Calculated properties

compound	system	method	remark	reverse activation barrier from the separately adsorbed products [eV]
reaction Si2H6* → 2 SiH3* on Ru(10-15) precovered with 2.4 Me-amd per nm²	1.69 nm² cell, Me-amd: N,N'-dimethylacetamidinate	r2SCAN+rVV10//rev-vdW-DF2	the same calculation in rev-vdW-DF2 missed its lab check on clean surfaces' barriers; an adsorbed state may be short-lived; the barrier may be far too high, as the path may not begin at the reactant's lowest pose; only an estimate, as no saddle converged	1.21